{"formula": "ordered Si1.5Ge0.5C", "sg": "I-4m2", "case": "Bi replacing Si (BiSi) (next to 4 C), 1 in 15", "xc": "GGA-PBEsol", "remark": "doubtful: it includes the strain energy of another functional's geometry", "energy of substitution [eV]": 3.72}
{"formula": "ordered SnS1.25Se0.75", "sg": "P1", "case": "P replacing S (PS) (site 5 of 5), 1 in 10", "xc": "PBE+D3(BJ)", "energy of substitution [eV]": 2.12}
{"formula": "Pd2Si (palladium silicide)", "sg": "P31m", "case": "Al replacing Si (AlSi) (site 2 of 2), 1 in 9", "xc": "PET-MAD-S 1.6 (machine-learned potential)", "energy of substitution [eV]": -0.20}
{"formula": "NbAsO5 (niobium oxide arsenate)", "sg": "P4/nmm", "case": "Mo replacing As (MoAs), 1 in 4", "xc": "GGA-PBEsol", "energy of substitution [eV]": -1.89}
{"formula": "CdBr2", "case": "Au substituting for Cd in a sheet, 1 in 12", "xc": "GGA-PBE", "energy of substitution [eV]": 2.63}
{"formula": "PbSn4SeTe4", "sg": "Fmm2", "case": "Bi substituting for Te (site 2 of 4), 1 in 12", "xc": "SevenNet-0 (machine-learned potential)", "remark": "doubtful", "energy of substitution [eV]": 0.96}
{"formula": "LiAgTa2O6", "sg": "R3", "case": "Ti substituting for Ta (site 1 of 2), 1 in 8", "xc": "GGA-PBEsol", "energy of substitution [eV]": 1.32}
{"formula": "RbTlO", "sg": "P4/nmm", "case": "P substituting for O, 1 in 8", "xc": "PBE+D4", "remark": "doubtful: it includes the strain energy of another functional's geometry", "energy of substitution [eV]": 3.34}
{"formula": "IrO2 (iridium dioxide)", "sg": "Pa-3", "case": "Ga replacing Ir (GaIr), 1 in 8", "xc": "r²SCAN", "energy of substitution [eV]": -2.16}
{"formula": "Al4CuNi3", "sg": "P4/mmm", "case": "Li replacing Ni (LiNi) (site 2 of 3), 1 in 12", "xc": "SevenNet-l3i5 (machine-learned potential)", "energy of substitution [eV]": 0.83}
{"formula": "Zn2CdO3", "sg": "Imm2", "case": "In replacing Zn (InZn), 1 in 10", "xc": "r²SCAN", "remark": "doubtful: it includes the strain energy of another functional's geometry", "energy of substitution [eV]": 0.21}
{"formula": "B2 RhAl", "sg": "Pm-3m", "case": "Ga substituting for Rh, 1 in 16", "xc": "DFT-LDA", "remark": "doubtful: it includes the strain energy of another functional's geometry", "energy of substitution [eV]": 3.01}
{"formula": "ZrHfSe2Te2", "sg": "P3m1", "case": "As replacing Se (AsSe) (next to 3 Hf), 1 in 8", "xc": "r²SCAN", "remark": "doubtful: it includes the strain energy of another functional's geometry", "energy of substitution [eV]": 1.75}
{"formula": "rock-salt SrTe", "sg": "Fm-3m", "case": "Hg substituting for Sr, 1 in 16", "xc": "r²SCAN", "energy of substitution [eV]": 4.88}
{"formula": "ordered Hf0.5Zr0.5O2", "sg": "Pc", "case": "Cu replacing Zr (CuZr), 1 in 4", "xc": "GGA-PBEsol", "energy of substitution [eV]": 11.65}
{"formula": "K3GaO3", "sg": "C2/m", "case": "Rb substituting for K (6-fold site), 1 in 12", "xc": "GGA-PBEsol", "energy of substitution [eV]": 0.22}